{"compound": "B33 HfNi(001) surface", "system": "6.1 Å slab", "method": "GGA-PBE", "avg. NN distance r_NN [Å]": 2.572, "z_max − z_min of the slab's atomic positions [Å]": 3.911, "shortest interatomic distance [Å]": 2.557}
{"compound": "BeZnSnGeP4(100) surface", "space_group": "I-4", "system": "13.5 Å slab", "method": "GGA-PBEsol", "avg. NN distance r_NN [Å]": 2.252, "z_max − z_min of the slab's atomic positions [Å]": 12.89, "shortest interatomic distance [Å]": 2.111}
{"compound": "scandium yttrium aluminum nitride ScYAlN3", "space_group": "P3m1", "system": "(11-20) facet, 9.5 Å slab", "method": "LDA", "avg. NN distance r_NN [Å]": 2.030, "z_max − z_min of the slab's atomic positions [Å]": 8.529, "shortest interatomic distance [Å]": 1.860}
{"compound": "lithium chloride LiCl", "space_group": "P63mc", "system": "(10-10) facet, 6.8 Å slab", "method": "GGA-PBE", "avg. NN distance r_NN [Å]": 2.296, "z_max − z_min of the slab's atomic positions [Å]": 4.702, "shortest interatomic distance [Å]": 2.264}